DFT results

formula	symmetry	case	theory	remark	substitutional energy [eV]
MgZn6Te7	R3m	Al substituting for Zn (site 5 of 6), 1 in 18	hybrid DFT (HSE06)	doubtful: it includes the strain energy of another functional's geometry	1.62
Nb3Al2C	P4132	As_Al, 1 in 8	DFT (r2SCAN)	doubtful	0.78
TaSi2	P3212	Lu substituting for Ta, 1 in 9	MACE-MPA-0 (machine-learned potential)	-	1.35
Ba3NiO4	R-3c	Ga_Ni, 1 in 4	r2SCAN+rVV10	-	-1.03
MnAlSi	P4/nmm	In substituting for Al, 1 in 8	hybrid DFT (HSE06)	doubtful	0.71
bixbyite In2O3	Ia-3	Ru substituting for In (site 1 of 2), 1 in 16	DFT (LDA)	doubtful: it includes the strain energy of another functional's geometry	2.61
Mg2Pb5S5Se2	Cm	P_S (site 5 of 5), 1 in 15	PET-OMat-S (machine-learned potential)	-	1.75
ordered Mg0.125Zn0.875S0.875Te0.125	P1	Bi_Zn (site 3 of 7), 1 in 14	DFT-PBEsol	-	2.81
Cs2As3	Fmmm	Sn substituting for As (site 2 of 2), 1 in 18	DFT-PBEsol	-	0.59
Sb2AsS2	C2/m	Al_As, 1 in 6	r2SCAN+D3(BJ)-ATM	-	0.68
Y6PtIn2	P-62m	Ge_In, 1 in 6	AM05	doubtful: it includes the strain energy of another functional's geometry	-0.79
Ta2RuCo5	Cmmm	W_Ta, 1 in 8	hybrid DFT (HSE06)	-	0.95
Hf2PdGe2	P4/mbm	In_Ge, 1 in 12	WC	doubtful: it includes the strain energy of another functional's geometry	1.59
Ca4PdN2	Cmcm	Sc_Ca (4-fold site), 1 in 16	mBEEF	doubtful: it includes the strain energy of another functional's geometry	-0.55
Ge5Si	P31m	P substituting for Si, 1 in 6	DFT-PBEsol	doubtful	0.22
D022 NbPd3	-	Pb_Nb, 1 in 9	SevenNet-0 (machine-learned potential)	-	0.77